Cd3Hg2Zn2Te7 (space group R3m), +0.75% biaxial strain in the (0001) plane by CHGNet 0.3.0 (machine-learned potential) → energy relative to the unstrained cell 0.181 meV/atom, mean in-plane stress, positive in tension 0.106 GPa
Mo3ReS8 (space group Imm2), +2.4% strain along [100], no Poisson relaxation by PBE+D3(BJ) → energy relative to the unstrained cell 4.896 meV/atom, uniaxial stress, positive in tension 3.738 GPa
BaK2O4Sn (space group C2/m), biaxial ε_∥ = +3.6%, (100) plane by PBEsol → energy relative to the unstrained cell 19.17 meV/atom, mean in-plane stress, positive in tension 4.846 GPa
LiCAF (LiCAF), biaxial ε_∥ = -1%, (0001) plane by PET-OMAD-S (machine-learned potential) → energy relative to the unstrained cell 0.799 meV/atom, mean in-plane stress, positive in tension -1.111 GPa
layered α-lithium aluminate, biaxial ε_∥ = +1%, (11-20) plane by PET-MAD-S 1.6 (machine-learned potential) → energy relative to the unstrained cell 1.783 meV/atom, mean in-plane stress, positive in tension 3.511 GPa
LuO8ScTa2 (space group P2), ε_[001] = +1.5%, uniaxial by SevenNet-0 (machine-learned potential) → energy relative to the unstrained cell 1.654 meV/atom, uniaxial stress, positive in tension 2.891 GPa
MgS4SeZn4 (space group R3m), under biaxial strain of +1.5% in the (10-10) plane, other dimensions fixed by MACE-MPA-0 (machine-learned potential) → energy relative to the unstrained cell 4.343 meV/atom, mean in-plane stress, positive in tension 2.081 GPa
ZrTiH2 (space group Pmmm), +2% biaxial strain in the (010) plane, other dimensions held by PET-OMAD-S (machine-learned potential) → energy relative to the unstrained cell 6.686 meV/atom, mean in-plane stress, positive in tension 4.652 GPa
MoS3SeW (space group P3m1), biaxial ε_∥ = +3%, (0001) plane by PBE+D3(BJ) → energy relative to the unstrained cell 25.65 meV/atom, mean in-plane stress, positive in tension 7.426 GPa
O6SnSr2Ti (space group P4/mmm), +1% strain along [100], no Poisson relaxation by rigid-ion Morse (force field) → energy relative to the unstrained cell 1.162 meV/atom, uniaxial stress, positive in tension 2.877 GPa
Hf3Se8Ti, isolated sheet, +1% in-plane uniaxial strain perpendicular to the shortest lattice vector by PET-OMat-S (machine-learned potential) → energy relative to the unstrained cell 0.814 meV/atom, uniaxial stress, positive in tension 0.628 N/m
GeO8Sn3 (space group C2/m), -4.5% strain along [100], no Poisson relaxation by rigid-ion Morse (force field) → energy relative to the unstrained cell 24.37 meV/atom, uniaxial stress, positive in tension -15.83 GPa
Hf3O8Zr (space group P-4m2), biaxial ε_∥ = +3%, (110) plane by PBE → energy relative to the unstrained cell 20.87 meV/atom, mean in-plane stress, positive in tension 9.472 GPa
ZrO2 (space group P42/nmc), -4.5% biaxial strain in the (100) plane by PET-MAD-S 1.6 (machine-learned potential) → energy relative to the unstrained cell 48.61 meV/atom, mean in-plane stress, positive in tension -16.65 GPa
HfS8Ti2V (space group Pmmm), under biaxial strain of +2% in the (100) plane, other dimensions fixed by SevenNet-0 (machine-learned potential) → energy relative to the unstrained cell 7.657 meV/atom, mean in-plane stress, positive in tension 2.873 GPa
Co3Ni2Si10 (space group Immm), biaxial ε_∥ = -3%, (001) plane by PBEsol (remark: doubtful) → energy relative to the unstrained cell 27.30 meV/atom